Computed values

Task: estimate the r²SCAN result for tetragonal Al1 La2 Mn1 O6 (space group I4/mmm, tetragonal).
Answer: volume 11.4 Å³ per atom

Q: What does r²SCAN give for NiMn5Ga2O12 (space group P-1)?
A: The formation energy is -1.83 eV per atom.